{"compound": "tetragonal ordered CsNa0.5Li0.5Se", "space_group": "P-4m2", "method": "PET-OMAD-S+D3(BJ) (machine-learned potential)", "CsNaSe–CsLiSe mixing energy (P4/nmm endmembers as reference) [meV per atom]": 24.96}